Simulation summary

compound; space group; case; method; remark; defect formation energy [eV]
rhombohedral Al6BP7; R3m, #160; neutral point defect V_Al (site 5 of 6), 56-atom supercell, referenced to the pure elements; DFT-PBEsol; -; 4.60
S5Se5Sn4Ti; -; neutral point defect V_Se (site 1 of 5) in a sheet, 30-atom supercell, referenced to the pure elements; r2SCAN+D3(BJ)-ATM; -; 1.58
monoclinic antimony sulphoiodide; C2/m, #12; neutral point defect Sb_I, 36-atom supercell, referenced to the pure elements; PET-OMat-S+D3(BJ) (machine-learned potential); -; 2.64
Ga6AlN7; Cm; neutral Ga vacancy (site 3 of 6), 28-atom cell, from the pure elements; r2SCAN+rVV10; -; 7.54
monoclinic O6ThTiZr; Cm, #8; neutral point defect Ti_Th, 36-atom supercell, referenced to the pure elements; hybrid DFT (HSE06); -; 4.12
monoclinic C4Hf2ScTa; P2/m, #10; neutral point defect Sc_Ta, 32-atom supercell, referenced to the pure elements; OFR2; doubtful: it includes the strain energy of another functional's geometry; 1.10
Sr3HfAl2O9; P-3m1; neutral O vacancy (next to 1 Al and 1 Hf), 45-atom cell, from the pure elements; BEEF-vdW; doubtful: it includes the strain energy of another functional's geometry; 0.39
NbMnRu2; P4/mmm; neutral Ru-on-Nb antisite, 32-atom cell, from the pure elements; DFT-PBEsol; doubtful; 2.36
trigonal Cs2H6Si; P-3m1, #164; neutral point defect V_Si, 54-atom supercell, referenced to the pure elements; SevenNet-l3i5+D3(BJ) (machine-learned potential); -; 2.10
NaPdTl2F6; I4/mmm; neutral F interstitial, 30-atom cell, from the pure elements; rev-vdW-DF2; doubtful: it includes the strain energy of another functional's geometry; -0.38
monoclinic Al3GaN8Sc4; Cm, #8; neutral point defect H_i, 32-atom supercell, referenced to the pure elements; DFT (LDA); doubtful: it includes the strain energy of another functional's geometry; 1.29
rhombohedral OPu; R-3m, #166; neutral point defect Pu_i, 28-site supercell, μ_Pu at the Pu-rich limit; DFT-PBEsol; -; 4.86
ScGe2; C2/c; neutral Sc vacancy, 48-atom cell, Ge-rich; DFT-PBEsol; -; 1.74
GeSi3C3Sn; Pm; neutral Ge vacancy, 32-atom cell, from the pure elements; MS-PBEl; doubtful: it includes the strain energy of another functional's geometry; 1.24
tetragonal IrPt; P4/nmm, #129; neutral point defect V_Ir, 32-site supercell, μ_Pt at the Pt-rich limit; MS-PBEl; doubtful: it includes the strain energy of another functional's geometry; 1.48
In5GaPSb5; Cm; neutral Sb vacancy (site 2 of 5), 36-atom cell, from the pure elements; optB88-vdW; doubtful: it includes the strain energy of another functional's geometry; 1.40